First-principles data

PBE predicts that a (110)-oriented surface of rock-salt InSe in Fm-3m (6.3 Å thick film) has a surface energy of 0.27 J/m².
EAM (force field) gives a (001)-oriented surface of CoFe in Imma (4.0 Å thick film) a surface energy of 1.76 J/m².
PBEsol gives a neutral La vacancy in La2Al2I in P63/mmc (40-atom simulation cell) a density of states within about 0.4 eV of the Fermi level of 0.533 states/eV per atom.
PBEsol gives W3Re in R-3m a volume of 15.4 Å³ per atom.
PBE+D3(BJ) predicts that Cd substituting for In (next to 1 In and 3 Te) in In3GaTe2Se2 in P3m1 (substituted fraction x = 1/12) has a substitution energy of 0.59 eV.
PBEsol gives Ga substituting for Zn in MgZnO2 in P-4m2 (x_Ga = 10%) a lattice constant a of 3.251 Å, a lattice constant c of 4.508 Å, a mean distance from the doped site to its 4 nearest neighbours of 1.887 Å and a change in volume per atom of 0.761 %.
r²SCAN gives a sheet of 2H-WS2 in P63/mmc (2 layers) a hole mass (harmonic mean over directions) of 0.952 m_e.
PBE+D3(BJ) predicts that 2H-TaS2 in P63/mmc has a density of states within about 0.2 eV of the Fermi level of 0.748 states/eV per atom.